First-principles data

## PbMnCl2I2 (P2/m, #10), nanosheet, 1-layer
HSE results
largest spin moment on one atom: 4.565 μB

## Ge3Si3N8 (C2, #5), neutral Va_Si center (site 1 of 2), 28-atom simulation cell
GGA-PBEsol results
remark: doubtful
largest spin moment on one atom: 0.489 μB

## Li2MnFeV2O8 (C2/m)
HSEsol results
largest spin moment on one atom: 4.047 μB

## scacchite (MnCl2) (R-3m)
DFT-LDA results
remark: not the ground state
largest spin moment on one atom: 4.325 μB

## tolbachite (CuCl2) (C2/m), sheet, 3 layers
PBE+D4 results
largest spin moment on one atom: 0.526 μB

## NiO (R-3m, #166)
PBEsol+U results
largest spin moment on one atom: 1.640 μB
experimental value: ordered moment 2 μB (rhombohedral, for Ni, neutron diffraction)

## γ-LiV2O5
r²SCAN results
largest spin moment on one atom: 0.935 μB

## EuGaAl2As(11-20) slab (P3m1, #156), film thickness 8.5 Å
GGA-PBEsol results
largest spin moment on one atom: 6.781 μB

## Zn4TeSe3 (P-43m, #215), In_Zn center, substituted fraction x = 1/16
GGA-PBEsol results
largest spin moment on one atom: 0.252 μB

## Ge23AsSi8 (P3m1, #156)
GGA-PBEsol results
remark: doubtful
largest spin moment on one atom: 0.014 μB

## CsVBr3(11-20) slab (P63/mmc, #194), film thickness 14.9 Å
GGA-PBE results
remark: not the ground state
largest spin moment on one atom: 2.719 μB

## HfTi2VO8 (P-1, #2)
HSE06+D3(BJ)-ATM results
largest spin moment on one atom: 0.810 μB

## TiVO4(100) slab (P-421m, #113), film thickness 6.8 Å
r²SCAN results
largest spin moment on one atom: 1.243 μB

## GdZn (Pm-3m), (110) surface, 5.1 Å film
GGA-PBE results
largest spin moment on one atom: 6.937 μB

## GdPd2P2(100) slab (I4/mmm, #139), film thickness 4.1 Å
GGA-PBE results
largest spin moment on one atom: 6.862 μB

## LiLaVO4(100) slab (P4/nmm, #129), film thickness 7.6 Å
HSE03 results
largest spin moment on one atom: 0.735 μB

## Pr2TiAlO6 (R-3, #148)
r²SCAN+rVV10 results
remark: doubtful: the cell isn't fully relaxed
largest spin moment on one atom: 2.153 μB

## orthorhombic CrVO4
PBEsol+U results
largest spin moment on one atom: 2.865 μB
experimental value: ordered moment 2.1 μB (for Cr, 4.2 K)

## Hf2TiVO8 (P2/m)
GGA-PBE results
largest spin moment on one atom: 0.806 μB

## HfSSe, neutral Va_Se center in a sheet, 36-atom simulation cell
DFT-LDA results
largest spin moment on one atom: 0.000 μB

## InGaZnO4 (R3m, #160), Cd_Ga center, substituted fraction x = 1/4
GGA-PBEsol results
largest spin moment on one atom: 0.191 μB

## Li16Nb2N8O (R-3, #148), neutral Va_Li center (next to 6 Li and 4 N), 27-atom simulation cell
GGA-PBE results
largest spin moment on one atom: 0.164 μB

## calcite-type MnCO3
PBEsol+U results
largest spin moment on one atom: 4.293 μB
experimental value: ordered moment 5 μB (calcite, for Mn)

## Na2CoSnO4 (C2/m, #12)
r²SCAN+rVV10 results
largest spin moment on one atom: 2.579 μB